Calculated properties

r2SCAN meta-GGA gives N3 W1 Y1 in Pm, No. 6 (-1.2% biaxial strain in the (001) plane) a largest Y–ligand distance in the first coordination shell of 2.379 angstrom and a strain perpendicular to the (001) plane of 0.949 %.
DFT (PBEsol) gives 2H-BaNiO3 in P63/mmc a lowest optical phonon frequency at Γ (imaginary shown as negative) of 30.84 cm⁻¹.
optPBE-vdW gives Ag3 Ga1 in Pm-3m, No. 221 a D(E) averaged from about 0.2 eV below to about 0.2 eV above E_F of 0.340 states/eV per atom and a mean carrier speed at the Fermi energy of 10.57 10⁵ m/s.
mTASK predicts that Mg4 O3 Se1 in Pm-3m, No. 221 has a calculated band gap of 6.05 eV.
r2SCAN meta-GGA predicts that Cs1 F1 H2 Sr1 in P4/mmm, No. 123 (+1% biaxial strain in the (001) plane) (remark: without LO-TO splitting) has a highest optical phonon frequency at Γ of 1004 cm⁻¹.
HSE06 hybrid DFT gives Cd6 Se1 Te5 in Cm, No. 8 (+0.75% biaxial strain in the (010) plane) (remark: without LO-TO splitting) a highest optical phonon frequency at Γ of 169 cm⁻¹.
HSE06 hybrid DFT predicts that SnO2 in Ama2 has a calculated smallest direct gap of 4.116 eV. In experiments on SnO2 (rutile, P42/mnm), the band gap is 3.5 eV.
r2SCAN+D3(BJ) gives Cu1 F3 in C2/m, No. 12 (-2.4% biaxial strain in the (001) plane) a lowest optical phonon frequency at Γ (imaginary shown as negative) of 169.2 cm⁻¹.
DFT-LDA predicts that Mg1 O4 Ru1 in Pnc2, No. 30 (+0.8% biaxial strain in the (001) plane) has a cell volume per atom of 10.2 Å3/atom.
DFT (PBEsol) predicts that Br6 Ge2 K1 Tl1 in R3, No. 146 has an elastic stiffness c13 of 5.43 GPa, an elastic stiffness c33 of 10.58 GPa, an elastic stiffness c44 of 8.52 GPa, a Poisson's ratio ν_H in the Hill approximation of 0.242, an isotropic aggregate V_P of 1.942 km/s and a polycrystalline shear wave velocity of 1.132 km/s.
DFT (PBEsol) gives In1 N4 Sc2 Y1 in Cmmm, No. 65 a formation enthalpy of -1.38 eV/atom.
PET-OMAD-S (machine-learned potential) predicts that Cu1 K1 Mg1 S2 in P2/c, No. 13 (at 1.5 GPa) has a lowest optical phonon frequency at Γ (imaginary shown as negative) of -38.03 cm⁻¹.
r2SCAN meta-GGA predicts that Cu2 P2 Zr1 in P-3m1, No. 164 has a cell volume per atom of 15.4 Å3/atom.
DFT (PBEsol) predicts that In1 Ti3 in Pmmn, No. 59 has a λ_ep of 0.404 and an electronic mean free path ℓ at room temperature of 2.646 nm.
PET-OMat-S (machine-learned potential) predicts that Ta1 Ti2 Zn1 in P4/mmm, No. 123 has a lowest optical phonon frequency at Γ (imaginary shown as negative) of 132.9 cm⁻¹.
v2-sregTM gives Au1 Ca2 Pd3 in R-3m, No. 166 a D(E) averaged from about 0.2 eV below to about 0.2 eV above E_F of 0.441 states/eV per atom.
CHGNet 0.3.0 (machine-learned potential) predicts that Hg2STe in P-4m2 (+1% biaxial strain in the (001) plane) has a cell volume per atom of 31.7 Å3/atom.
HSEsol gives Al1 Ga2 N2 P1 in P3m1, No. 156 (+1% biaxial strain in the (11-20) plane) a calculated band gap of 0.00 eV.
HISS predicts that Al2 As3 B3 Sb2 in Imm2, No. 44 (at 4 GPa) has a cell volume per atom of 18.1 Å3/atom.
MACE-MPA-0 (machine-learned potential) predicts that Ni1 Rh1 W2 in Pmm2, No. 25 has a cell volume per atom of 14.2 Å3/atom.
PET-OMat-S (machine-learned potential) predicts that SnGe5C2 in Cmm2 (at 2 GPa) (remark: without LO-TO splitting) has a highest optical phonon frequency at Γ of 524 cm⁻¹.
DFT (PBEsol) gives Ir1 Sr1 Zn2 in R3m, No. 160 a bulk resistivity × MFP, directional mean of 18.30 10⁻¹⁶ Ω m², a resistivity–mean free path product in the basal plane of 15.22 10⁻¹⁶ Ω m², a c-axis resistivity scaling figure of merit (ρ_0λ) of 30.71 10⁻¹⁶ Ω m², a Poisson's ratio ν_H in the Hill approximation of 0.331, an isotropic aggregate V_P of 3.604 km/s and a polycrystalline shear wave velocity of 1.812 km/s.
vdW-DF-cx gives Ag2 La1 Sb2 Sr1 in P-3m1, No. 164 a cell volume per atom of 27.2 Å3/atom.
HSE06 hybrid DFT gives Sn5GeSi3C3 in Cm (+2% biaxial strain in the (010) plane, other dimensions held) a D(E) averaged from about 0.4 eV below to about 0.4 eV above E_F of 0.061 states/eV per atom, an elastic strain energy of 11.12 meV per atom and an average in-plane stress (tensile positive) of 4.179 GPa.